- BaCa2F6 (space group #71): HSE06+BSE binding energy of the lowest zero-momentum exciton 1.197 eV, optical gap (lowest bright exciton) 7.821 eV, refractive index at 589 nm including excitonic effects 1.548
- TiCo4Ag3 (space group I4/mmm): DFT-PBEsol (remark: doubtful) bulk modulus B_0 165 GPa
- Na4H2O2BrCl (space group #6): DFT-PBEsol bulk modulus B_0 27 GPa
- TaNb2Si3C6 (space group #156): DFT (r2SCAN) ΔE_f -0.1 eV atom⁻¹
- LuNbO4 (space group F-43m): r2SCAN+D3(BJ) lowest optical phonon frequency at Γ (imaginary shown as negative) 36.71 cm⁻¹, average ε_∞ 2.265, n_∞ (orientational average) 1.505, refractive index difference n_e − n_o 0.000
- BaSrZnAg (space group #216): DFT (r2SCAN) density of states within about 0.2 eV of the Fermi energy 0.847 states/eV per atom, average band velocity magnitude at E_F 4.498 10⁵ m/s, Drude plasma energy ħω_p averaged over directions 4.312 eV, directionally averaged resistivity–mean free path product 13.50 10⁻¹⁶ Ω m²
- BeO (space group Pm-3n), at 15 GPa: PBE0 calculated smallest valence-to-conduction band gap at the same k-point 8.099 eV [experiment: BeO (P63mc) at ambient pressure: band gap 10.4 eV]
- Ag2CdSiSeTe3 (space group #8), under biaxial strain of -1.2% in the (100) plane: DFT-PBEsol lowest optical phonon frequency at Γ (imaginary shown as negative) 23.45 cm⁻¹
- GaAlAs2 (space group #10): DFT (r2SCAN) calculated band gap 0.3 eV
- Mn6N (space group #162): DFT (r2SCAN) density of states within about 0.2 eV of the Fermi energy 1.016 states/eV per atom
- Na2LiTaO4 (space group #8): hybrid DFT (HSE06) (remark: doubtful: it includes the strain energy of another functional's geometry) formation energy referenced to the C2/m phases of Li3TaO4 and Na3TaO4 21.89 meV per atom
- GaBiSe4 (space group #65): DFT-PBEsol volume 27 Å³/atom
- MgAg2Cu (space group I4/mmm), +2.4% biaxial strain in the (110) plane: hybrid DFT (HSE06) calculated band gap 0.0 eV
- TaWSe3S (space group #6), under biaxial strain of +1.5% in the (001) plane: r2SCAN+D3(BJ) density of states within about 0.2 eV of the Fermi energy 0.444 states/eV per atom, strain energy 6.999 meV per atom, mean in-plane stress (negative in compression) 3.517 GPa
- TiSiC2 (space group #186): GLLB-SC m_e* 0.48 m_e
- Ba2PI (space group #160): DFT (r2SCAN) m_e* 0.61 m_e